Calculated properties

| Crystal | Space group | System | Method | Remark | Result |
|---|---|---|---|---|---|
| tungsten carbide WC | P-6m2 | ruthenium at an interstitial site (Ru_i) | optB86b-vdW on r2SCAN geometries | not checked against measurements | dissolution energy of Ru, referenced to bulk Ru 10.80 eV |
| SiO2/Si(001) (model 3) | - | Si dangling bond (backed by three Si) with added F (charge 0; 0.1 Å into the Si from the interface; nearest its centre are F at 0.8 Å, Si at 0.8 Å and Si at 2.7 Å) in a stack | PBEsol on HSE06 geometries | atoms' shifts narrowly missed their lab check; one small model of the interface | defect-induced Si 2p XPS binding energy shift in the initial-state approximation, averaged over 2 atoms located 4.2 Å from the center of the defect 0.03 eV; defect-induced initial-state ΔE_B(Si 2p) for one atom at a distance of 4.3 Å from the defect center 0.02 eV; defect-induced initial-state ΔE_B(O 1s) for one atom at a distance of 4.5 Å from the defect center -0.06 eV |
| reaction TiCpCl2* → TiCl2* + (Cp)* on Si-terminated C54-TiSi2(111) | - | - | harmonic transition-state theory on r2SCAN+rVV10//rev-vdW-DF2 | the same calculation in rev-vdW-DF2 missed its lab check on barriers; the saddle is mainly another motion than the bond's breaking | log10 of the forward rate constant in s⁻¹ at 200 °C 2.0; log10 of the forward rate constant in s⁻¹ at 300 °C 4.0; log10 of the forward rate constant in s⁻¹ at 400 °C 5.4 |
| clean TiN(100) | - | reaction InMe3 → C3H8In* + H* (by C-H scission, on the surface's metal atoms; InMe3 = trimethylindium), 1.16 nm² cell | optB88-vdW//r2SCAN+rVV10 | r2SCAN+rVV10 missed its lab check on barriers | activation energy E_a referenced to the adsorbed state 1.81 eV; ΔE‡ relative to the separated reactants 0.54 eV |